HSE predicts that Au1 Mg1 N1 Ni2 in P4/mmm has an electronic density of states near the Fermi level (within about 0.4 eV) of 0.353 states/eV per atom.